Relaxed structures from a DFT study of these cases:
- the Ag-P pair (Ag on Cu's site and P on Cu's site) in Cu (Fm-3m); 108-site supercell
- Ag on Cu's site in Cu (Fm-3m); 108-site supercell
- P on Cu's site in Cu (Fm-3m); 108-site supercell

They can include metastable forms, forms that only their symmetry keeps from distorting, and reference structures, such as a clean host or a free molecule. Many lattices were held, and may come from another functional. Learned potentials proposed many of the starting structures, and made any amorphous part.

A supercell with Ag in place of Cu and P in place of Cu (1 Ag, 106 Cu and 1 P atoms), relaxed in r2SCAN:
108
Lattice="0 0 10.7158 10.7158 0 0 0 10.7158 0" pbc="T T T"
Cu 3.574 0.017 0
Cu 1.779 1.783 0
Cu 5.315 1.829 0
Cu 8.968 1.855 0
Cu 0.023 3.583 0
Cu 3.56 3.584 0
Cu 7.127 3.57 0
Cu 8.928 5.324 0
Cu 1.791 5.353 0
Cu 5.36 5.365 0
Cu 0.03 7.114 0
Cu 3.561 7.121 0
Cu 7.149 7.159 0
P 9.04 8.819 0
Cu 1.819 8.932 0
Cu 5.289 8.892 0
Ag 7.146 10.713 0
Cu 10.701 10.711 0
Cu 1.782 0.002 1.786
Cu 5.315 0.005 1.835
Cu 8.971 0.006 1.847
Cu 0.009 1.789 1.795
Cu 3.559 1.797 1.794
Cu 7.139 1.829 1.835
Cu 1.788 3.573 1.792
Cu 5.347 3.585 1.794
Cu 8.934 3.581 1.806
Cu 0.009 5.352 1.794
Cu 3.571 5.356 1.792
Cu 7.142 5.361 1.786
Cu 1.792 7.135 1.794
Cu 5.355 7.135 1.795
Cu 8.941 7.129 1.797
Cu 0.014 8.919 1.797
Cu 3.563 8.926 1.806
Cu 7.138 8.889 1.847
Cu 3.558 0.006 3.587
Cu 7.14 0.003 3.575
Cu 1.788 1.793 3.578
Cu 5.344 1.8 3.586
Cu 8.935 1.794 3.588
Cu 0.005 3.571 3.578
Cu 3.567 3.577 3.577
Cu 7.137 3.586 3.587
Cu 1.792 5.352 3.577
Cu 5.351 5.356 3.578
Cu 8.936 5.355 3.575
Cu 0.011 7.132 3.575
Cu 3.573 7.139 3.578
Cu 7.145 7.126 3.587
Cu 1.789 8.924 3.575
Cu 5.349 8.925 3.588
Cu 8.939 8.921 3.615
Cu 0.018 10.714 3.587
Cu 1.791 0.003 5.358
Cu 5.353 0.007 5.358
Cu 8.933 0.011 5.358
Cu 0.007 1.79 5.358
Cu 3.566 1.796 5.358
Cu 7.137 1.791 5.358
Cu 1.788 3.574 5.358
Cu 5.348 3.578 5.358
Cu 8.931 3.576 5.358
Cu 0.008 5.35 5.358
Cu 3.57 5.356 5.358
Cu 7.141 5.353 5.358
Cu 1.794 7.136 5.358
Cu 5.354 7.137 5.358
Cu 8.94 7.122 5.358
Cu 0.022 8.92 5.358
Cu 3.568 8.929 5.358
Cu 7.133 8.927 5.358
Cu 3.558 0.006 7.129
Cu 7.14 0.003 7.141
Cu 1.788 1.793 7.138
Cu 5.344 1.8 7.13
Cu 8.935 1.794 7.128
Cu 0.005 3.571 7.137
Cu 3.567 3.577 7.139
Cu 7.137 3.586 7.129
Cu 1.792 5.352 7.138
Cu 5.351 5.356 7.138
Cu 8.936 5.355 7.141
Cu 0.011 7.132 7.14
Cu 3.573 7.139 7.137
Cu 7.145 7.126 7.129
Cu 1.789 8.924 7.141
Cu 5.349 8.925 7.128
Cu 8.939 8.921 7.101
Cu 0.018 10.714 7.129
Cu 1.782 0.002 8.929
Cu 5.315 0.005 8.881
Cu 8.971 0.006 8.869
Cu 0.009 1.789 8.921
Cu 3.559 1.797 8.922
Cu 7.139 1.829 8.881
Cu 1.788 3.573 8.924
Cu 5.347 3.585 8.922
Cu 8.934 3.581 8.91
Cu 0.009 5.352 8.922
Cu 3.571 5.356 8.924
Cu 7.142 5.361 8.929
Cu 1.792 7.135 8.922
Cu 5.355 7.135 8.921
Cu 8.941 7.129 8.919
Cu 0.014 8.919 8.919
Cu 3.563 8.926 8.91
Cu 7.138 8.889 8.869

A supercell with Ag in place of Cu and P in place of Cu (1 Ag, 106 Cu and 1 P atoms), relaxed in r2SCAN:
108
Lattice="0 0 10.7158 10.7158 0 0 0 10.7158 0" pbc="T T T"
P 3.566 0 0
Ag 7.174 0 0
Cu 10.685 0 0
Cu 1.786 1.789 0
Cu 5.313 1.828 0
Cu 8.978 1.848 0
Cu 0.017 3.587 0
Cu 3.561 3.613 0
Cu 7.142 3.569 0
Cu 1.776 5.358 0
Cu 5.371 5.358 0
Cu 8.93 5.358 0
Cu 0.017 7.129 0
Cu 3.561 7.103 0
Cu 7.142 7.147 0
Cu 1.786 8.927 0
Cu 5.313 8.888 0
Cu 8.978 8.868 0
Cu 1.786 0 1.789
Cu 5.313 0 1.828
Cu 8.978 0 1.848
Cu 0.014 1.796 1.796
Cu 3.56 1.799 1.799
Cu 7.143 1.833 1.833
Cu 1.785 3.576 1.793
Cu 5.353 3.582 1.795
Cu 8.937 3.586 1.796
Cu 0.002 5.358 1.793
Cu 3.568 5.358 1.803
Cu 7.147 5.358 1.789
Cu 1.785 7.139 1.793
Cu 5.353 7.134 1.795
Cu 8.937 7.129 1.796
Cu 0.014 8.92 1.796
Cu 3.56 8.917 1.799
Cu 7.143 8.883 1.833
Cu 0.017 0 3.587
Cu 3.561 0 3.613
Cu 7.142 0 3.569
Cu 1.785 1.793 3.576
Cu 5.353 1.795 3.582
Cu 8.937 1.796 3.586
Cu 0 3.579 3.579
Cu 3.568 3.577 3.577
Cu 7.146 3.588 3.588
Cu 1.782 5.358 3.578
Cu 5.356 5.358 3.579
Cu 8.933 5.358 3.579
Cu 0 7.137 3.579
Cu 3.568 7.139 3.577
Cu 7.146 7.128 3.588
Cu 1.785 8.923 3.576
Cu 5.353 8.921 3.582
Cu 8.937 8.92 3.586
Cu 1.776 0 5.358
Cu 5.371 0 5.358
Cu 8.93 0 5.358
Cu 0.002 1.793 5.358
Cu 3.568 1.803 5.358
Cu 7.147 1.789 5.358
Cu 1.782 3.578 5.358
Cu 5.356 3.579 5.358
Cu 8.933 3.579 5.358
Cu 3.567 5.358 5.358
Cu 7.146 5.358 5.358
Cu 10.713 5.358 5.358
Cu 1.782 7.138 5.358
Cu 5.356 7.137 5.358
Cu 8.933 7.137 5.358
Cu 0.002 8.923 5.358
Cu 3.568 8.913 5.358
Cu 7.147 8.927 5.358
Cu 0.017 0 7.129
Cu 3.561 0 7.103
Cu 7.142 0 7.147
Cu 1.785 1.793 7.139
Cu 5.353 1.795 7.134
Cu 8.937 1.796 7.129
Cu 0 3.579 7.137
Cu 3.568 3.577 7.139
Cu 7.146 3.588 7.128
Cu 1.782 5.358 7.138
Cu 5.356 5.358 7.137
Cu 8.933 5.358 7.137
Cu 0 7.137 7.137
Cu 3.568 7.139 7.139
Cu 7.146 7.128 7.128
Cu 1.785 8.923 7.139
Cu 5.353 8.921 7.134
Cu 8.937 8.92 7.129
Cu 1.786 0 8.927
Cu 5.313 0 8.888
Cu 8.978 0 8.868
Cu 0.014 1.796 8.92
Cu 3.56 1.799 8.917
Cu 7.143 1.833 8.883
Cu 1.785 3.576 8.923
Cu 5.353 3.582 8.921
Cu 8.937 3.586 8.92
Cu 0.002 5.358 8.923
Cu 3.568 5.358 8.913
Cu 7.147 5.358 8.927
Cu 1.785 7.139 8.923
Cu 5.353 7.134 8.921
Cu 8.937 7.129 8.92
Cu 0.014 8.92 8.92
Cu 3.56 8.917 8.917
Cu 7.143 8.883 8.883

A supercell with Ag in place of Cu and P in place of Cu (1 Ag, 106 Cu and 1 P atoms), relaxed in r2SCAN:
108
Lattice="0 0 10.7158 10.7158 0 0 0 10.7158 0" pbc="T T T"
Cu 1.786 1.785 0.002
Cu 8.975 1.831 0.033
Cu 0.015 3.587 0.002
Cu 3.558 3.588 0.002
Cu 1.788 5.36 0.003
Cu 5.353 5.362 0.003
Cu 8.929 5.358 0.002
Cu 0.016 7.13 0.002
Cu 3.558 7.13 0.002
Cu 7.141 7.147 0.004
Cu 1.79 8.925 0.003
Cu 5.312 8.884 0.003
Cu 3.575 10.713 0.004
Cu 0.024 1.791 1.794
Cu 3.562 1.793 1.793
Cu 7.129 1.832 1.83
Cu 1.789 3.579 1.79
Cu 5.347 3.588 1.793
Cu 8.935 3.596 1.794
Cu 0.007 5.361 1.79
Cu 3.568 5.362 1.789
Cu 7.14 5.362 1.787
Cu 1.79 7.14 1.789
Cu 5.348 7.134 1.792
Cu 8.937 7.134 1.793
Cu 0.016 8.919 1.793
Cu 3.562 8.92 1.792
Cu 7.142 8.885 1.831
Cu 1.79 10.712 1.787
Cu 5.313 10.714 1.831
Cu 8.976 10.701 1.83
Cu 1.786 1.791 3.576
Cu 5.352 1.794 3.585
Cu 8.937 1.793 3.552
Cu 0.005 3.577 3.575
Cu 3.569 3.58 3.572
Cu 7.142 3.588 3.587
Cu 1.79 5.361 3.57
Cu 5.351 5.363 3.572
Cu 8.935 5.358 3.576
Cu 0.008 7.141 3.572
Cu 3.569 7.141 3.571
Cu 7.142 7.132 3.582
Cu 1.791 8.923 3.572
Cu 5.349 8.921 3.58
Cu 8.938 8.924 3.585
Cu 0.016 10.714 3.587
Cu 3.56 10.714 3.582
Cu 7.143 10.715 3.574
Cu 3.568 1.792 5.345
Cu 8.936 7.14 5.345
Cu 1.787 -0.001 5.355
Cu 8.931 0 5.361
Cu 0.004 1.79 5.357
Cu 7.144 1.787 5.361
Cu 1.783 3.577 5.355
Cu 5.355 3.58 5.356
Cu 8.933 3.576 5.357
Cu 0.005 5.355 5.355
Cu 3.568 5.361 5.354
Cu 7.143 5.359 5.355
Cu 1.789 7.14 5.354
Cu 5.351 7.14 5.354
Cu 0.008 8.927 5.356
Cu 3.568 8.923 5.354
Cu 7.142 8.929 5.355
Cu 5.357 10.714 5.355
Cu 1.815 1.791 7.14
Cu 5.321 1.794 7.132
P 8.933 1.79 7.132
Cu 0 3.572 7.142
Cu 3.567 3.589 7.139
Cu 7.14 3.594 7.131
Cu 1.783 5.355 7.139
Cu 5.353 5.36 7.139
Cu 8.935 5.387 7.14
Cu 0.017 7.139 7.139
Cu 3.567 7.139 7.139
Cu 7.132 7.13 7.13
Cu 1.788 8.925 7.139
Cu 5.348 8.92 7.132
Cu 8.938 8.893 7.132
Cu 0.022 10.712 7.131
Cu 3.558 10.704 7.13
Cu 7.134 10.706 7.144
Cu 8.975 0.001 8.877
Cu 0.014 1.792 8.929
Cu 3.56 1.794 8.936
Cu 7.144 1.831 8.877
Cu 1.783 3.577 8.928
Cu 5.351 3.586 8.924
Cu 8.936 3.586 8.929
Cu 0.005 5.355 8.928
Cu 3.566 5.36 8.927
Cu 7.141 5.359 8.934
Cu 1.788 7.138 8.927
Cu 5.347 7.132 8.926
Cu 8.938 7.132 8.936
Cu 0.014 8.923 8.924
Cu 3.56 8.919 8.926
Cu 7.142 8.884 8.886
Cu 1.787 10.713 8.934
Cu 5.312 10.714 8.886
Ag 7.145 0.001 10.711
Cu 5.314 1.832 10.715
Cu 7.14 3.572 10.714
Cu 8.975 8.886 10.715
Cu 0 10.712 10.714
